CCHC adsorbed on Rh(111) precovered with 7.9 O per nm² (1.01 nm² cell) was studied in rev-vdW-DF2 (remark: the layer rearranges into a higher form than its reference, and a lower one may exist; the search may have missed a lower arrangement of the layer), where its shortest C–Rh bond length between adsorbate and surface equals 1.94 Å, its C–C bond length in the adsorbate equals 1.44 Å and its carbon–hydrogen bond length in the adsorbate equals 1.09 Å.